Simulation summary

ordered Sr0.25Ca0.75Mg2 [P3m1] by PBE+D3(BJ) (remark: doubtful: it includes the strain energy of another functional's geometry) => energy of mixing from CaMg2 and SrMg2 in the P63/mmc structure 2.663 meV/atom
Sr3CaMg8 [P3m1] by DFT-PBE => energy of mixing from CaMg2 and SrMg2 in the P63/mmc structure 2.373 meV/atom